DFT results

amorphous HfO2 surface with an OH density of 6.7 nm⁻², reaction HfCl4 → HfCl3* + Cl* at a full inhibitor layer of bis(dimethylamino)dimethylsilane (bound by SiMe2(NMe2)2 + H* → SiC4H12N* + C2H7N; 1.7 per nm²), less one molecule per cell,, 1.19 nm² cell, gas at 10 Pa by transition-state theory on ωB97M-V//r2SCAN+rVV10 (remark: not checked against measurements; one patch of a glass that a learned potential made; with estimated vibrations) → log10 of the first-order rate constant for reaction of the adsorbed species, in s⁻¹, at 250 °C 9.5
amorphous Al2O3 with 7.2 OH per nm², reaction O-[C4H12NSi]* + MoO2Cl2 → O-MoOCl2(O[C4H12NSi])* at a full inhibitor layer of bis(dimethylamino)dimethylsilane (bound by SiMe2(NMe2)2 + H* → SiC4H12N* + C2H7N; 1.8 per nm²), 1.11 nm² cell, gas at 10 Pa by transition-state theory on HSE06-D3(BJ)//r2SCAN+rVV10 (remark: not checked against measurements; one patch of a glass that a learned potential made; the slab has a lower form; with estimated vibrations) → log10 of the first-order rate constant for reaction of the adsorbed species, in s⁻¹, at 400 °C -4.6
clean ruthenium (0001) surface, reaction Ru(tmm)(CO)3 → Ru(tmm)(CO)3* (between the inhibitors; Ru(tmm)(CO)3 = tricarbonyl(trimethylenemethane)ruthenium) at a full inhibitor layer of benzaldehyde (bound by benzaldehyde → C7H5O* + ½ H2; 2.5 per nm²), less one molecule per cell,, 1.57 nm² cell, gas at 10 Pa by transition-state theory on rev-vdW-DF2//r2SCAN+rVV10 (remark: not checked against measurements; from a constrained structure, not a true saddle; the inhibitors move aside, over an unknown barrier; the top may be a constrained point on the way into the layer; with estimated vibrations) → log10 of the first-order rate constant for reaction of the adsorbed species, in s⁻¹, at 250 °C 6.7
clean CoSi2(111) terminated by a Si-Co-Si trilayer, reaction MoO2Cl2 → MoOCl2* + O*, 1.10 nm² cell, gas at 10 Pa by transition-state theory on rev-vdW-DF2//r2SCAN+rVV10 (remark: this method missed its lab check on sticking probabilities; a higher saddle may lie on the way; other bonds change too; the adsorbed molecule has a nearly broken bond; with estimated vibrations) → log10 of the first-order rate constant for reaction of the adsorbed species, in s⁻¹, at 250 °C 5.0
methylated amorphous SiO2 (a model of SiOCH), with 2.8 Si-CH3 and 1.4 OH per nm², reaction Ru(tmm)(CO)3 → Ru(tmm)(CO)2* + CO (Ru(tmm)(CO)3 = tricarbonyl(trimethylenemethane)ruthenium) at a full inhibitor layer of bis(dimethylamino)dimethylsilane (bound by SiMe2(NMe2)2 + H* → SiC4H12N* + C2H7N; 0.7 per nm²), 1.45 nm² cell, gas at 10 Pa by transition-state theory on ωB97M-V//r2SCAN+rVV10 (remark: not checked against measurements; from a constrained structure, not a true saddle; one patch of a glass that a learned potential made; the constraint may raise the top; the slab may have a lower form; with estimated vibrations) → log10 of the first-order rate constant for reaction of the adsorbed species, in s⁻¹, at 250 °C -12.2
Si(100) (2×1) reconstructed surface with every dimer atom capped by one Cl, reaction HfCl4 → HfCl3* + Cl* (opening one of the surface's Si-Si bonds), 1.18 nm² cell, gas at 10 Pa by transition-state theory on rev-vdW-DF2//r2SCAN+rVV10 (remark: this method missed its lab check on sticking probabilities; a higher saddle may lie on the way; a lower path may exist; the saddle covers only part of the step; with estimated vibrations) → log10 of the first-order rate constant for reaction of the adsorbed species, in s⁻¹, at 250 °C -10.3
amorphous Si3N4 with 4.3 NH2 and 4.3 NH per nm², reaction [C2F3O2]* + HfCl4 → Cl* + [C2F3O2]HfCl3 at a full inhibitor layer of CF3COOH (bound by CF3COOH + NH2* → C2O2F3* + NH3; 3.4 per nm²), less one molecule per cell,, 1.16 nm² cell, gas at 10 Pa by transition-state theory on rev-vdW-DF2//r2SCAN+rVV10 (remark: not checked against measurements; its edge-sharing tetrahedra may be unusually reactive; one patch of a glass that a learned potential made; the slab has a lower form; with estimated vibrations) → log10 of the first-order rate constant for reaction of the adsorbed species, in s⁻¹, at 250 °C -5.2
amorphous TiO2 surface with an OH density of 4.1 nm⁻², reaction O-[C5H13O2Si]* + MoO2Cl2 → O-MoOCl2(O[C5H13O2Si])* at a full inhibitor layer of trimethoxy(propyl)silane (bound by Si(nPr)(OMe)3 + H* → SiC5H13O2* + CH4O; 2.0 per nm²), 1.46 nm² cell, gas at 10 Pa by transition-state theory on HSE06-D3(BJ)//r2SCAN+rVV10 (remark: not checked against measurements; an unconfirmed saddle; one patch of a glass that a learned potential made; with estimated vibrations) → log10 of the first-order rate constant for reaction of the adsorbed species, in s⁻¹, at 400 °C -3.4
clean (100)-oriented TiN surface, reaction Ru(dmbd)(CO)3 → Ru(dmbd)(CO)2* + CO* (Ru(dmbd)(CO)3 = tricarbonyl(2,3-dimethylbutadiene)ruthenium) at a full inhibitor layer of butanethiol (bound by BuSH → C4H9S* + ½ H2; 5.6 per nm²), less one molecule per cell,, 1.78 nm² cell, gas at 10 Pa by transition-state theory on optB88-vdW//r2SCAN+rVV10 (remark: not checked against measurements; a spectator ligand has slipped on or left its metal; from a constrained structure, not a true saddle; its electronic state is in doubt; other bonds change too; the inhibitors move aside, over an unknown barrier; the reference layer relaxed to a lower form; with estimated vibrations) → log10 of the first-order rate constant for reaction of the adsorbed species, in s⁻¹, at 250 °C -13.9
bare W(110), reaction Mo(CO)6 → Mo(CO)5* + CO* at a full inhibitor layer of bis(dimethylamino)dimethylsilane (bound by SiMe2(NMe2)2 → SiC4H12N* + C2H6N*; 1.3 per nm²), less one molecule per cell,, 1.48 nm² cell, gas at 10 Pa by transition-state theory on rev-vdW-DF2//r2SCAN+rVV10 (remark: not checked against measurements; an unconfirmed saddle; with estimated vibrations) → log10 of the first-order rate constant for reaction of the adsorbed species, in s⁻¹, at 250 °C 12.2
bare TiSi2(001) in the C54 phase, reaction HfCl4 → HfCl3* + Cl* at a full inhibitor layer of aniline (bound by aniline → C6H6N* + H*; 4.5 per nm²), less one molecule per cell,, 1.57 nm² cell, gas at 10 Pa by transition-state theory on optB88-vdW//r2SCAN+rVV10 (remark: not checked against measurements; from a constrained structure, not a true saddle; the inhibitors move aside, over an unknown barrier; the slab has a lower form; the top may be a constrained point on the way into the layer; with estimated vibrations) → log10 of the first-order rate constant for reaction of the adsorbed species, in s⁻¹, at 250 °C 5.3
Cu2O(100) with 5.6 bridging OH/nm² (model of native copper oxide), reaction O-H* + MoCl5 → O-MoCl4* + HCl at a full inhibitor layer of ethanol (bound by EtOH + OH* → C2H5O* + H2O; 5.6 per nm²), less one molecule per cell,, 1.43 nm² cell, gas at 10 Pa by transition-state theory on rev-vdW-DF2//r2SCAN+rVV10 (remark: not checked against measurements; an unconfirmed saddle; with estimated vibrations) → log10 of the first-order rate constant for reaction of the adsorbed species, in s⁻¹, at 400 °C 7.4
hydroxylated m-ZrO2(-111) slab carrying 4.5 bridging OH per nm², reaction [C6H5N]H* + HfCl4 → [C6H5N]HfCl3* + HCl at a full inhibitor layer of aniline (bound by aniline + OH* → C6H6N* + H2O; 2.3 per nm²), 1.33 nm² cell, gas at 10 Pa by transition-state theory on optB88-vdW//r2SCAN+rVV10 (remark: not checked against measurements; a higher saddle may lie on the way; from a constrained structure, not a true saddle; the true top may be higher; with estimated vibrations) → log10 of the first-order rate constant for reaction of the adsorbed species, in s⁻¹, at 250 °C 2.5
Mo native oxide, modeled as a-MoO3 with 4.1 OH/nm², reaction O-[C6H11]* + MoO2Cl2 → O-MoOCl2(O[C6H11])* at a full inhibitor layer of 3-hexyne (bound by hexyne + H* → C6H11*; 2.7 per nm²), 1.46 nm² cell, gas at 10 Pa by transition-state theory on optB88-vdW//r2SCAN+rVV10 (remark: not checked against measurements; one patch of a glass that a learned potential made; with estimated vibrations) → log10 of the first-order rate constant for reaction of the adsorbed species, in s⁻¹, at 400 °C 3.1
clean platinum (111) surface, reaction Ru(tmm)(CO)3 → C7H5O3Ru* + H* (by C-H scission; Ru(tmm)(CO)3 = tricarbonyl(trimethylenemethane)ruthenium) at a full inhibitor layer of trimethoxy(propyl)silane (bound by Si(nPr)(OMe)3 → SiC6H15O3* + ½ H2; 1.8 per nm²), 1.67 nm² cell, gas at 10 Pa by transition-state theory on optB88-vdW//r2SCAN+rVV10 (remark: not checked against measurements; an unconfirmed saddle; with estimated vibrations) → log10 of the first-order rate constant for reaction of the adsorbed species, in s⁻¹, at 250 °C -3.2
AlN(0001) with a mixed 3:1 NH2:NH3 termination, one group on every top Al atom, reaction N-H* + Ru(tmm)(CO)3 → N-Ru(CO)3(tmm·H)* (with one of the surface's NH2 pulled off it and onto the Ru in the product's settled form, so that the unit has no bond to the surface; Ru(tmm)(CO)3 = tricarbonyl(trimethylenemethane)ruthenium), 1.00 nm² cell, gas at 10 Pa by transition-state theory on ωB97M-V//r2SCAN+rVV10 (remark: r2SCAN+rVV10 missed its lab check on sticking probabilities; a lower path may exist; other bonds change too; the polar slab has an unscreened field; with estimated vibrations) → log10 of the first-order rate constant for reaction of the adsorbed species, in s⁻¹, at 250 °C -12.8
clean copper (111) surface, reaction [C5H9O2]* + Hf(NMe2)4 → NMe2* + [C5H9O2]Hf(NMe2)3* (Hf(NMe2)4 = tetrakis(dimethylamido)hafnium) at a full inhibitor layer of pivalic acid (bound by tBuCOOH → C5H9O2* + ½ H2; 3.4 per nm²), 1.48 nm² cell, gas at 10 Pa by transition-state theory on rev-vdW-DF2//r2SCAN+rVV10 (remark: not checked against measurements; from a constrained structure, not a true saddle; with estimated vibrations) → log10 of the first-order rate constant for reaction of the adsorbed species, in s⁻¹, at 250 °C -13.7
clean molybdenum (110) surface, reaction Mo(NtBu)2(NMe2)2 → Mo(NtBu)(NMe2)2* + NtBu* (Mo(NtBu)2(NMe2)2 = bis(tert-butylimido)bis(dimethylamido)molybdenum) at a full inhibitor layer of 3-hexyne (bound by hexyne → C6H9* + ½ H2; 3.3 per nm²), 1.54 nm² cell, gas at 10 Pa by transition-state theory on rev-vdW-DF2//r2SCAN+rVV10 (remark: not checked against measurements; from a constrained structure, not a true saddle; its electronic state is in doubt; with estimated vibrations) → log10 of the first-order rate constant for reaction of the adsorbed species, in s⁻¹, at 250 °C -50.9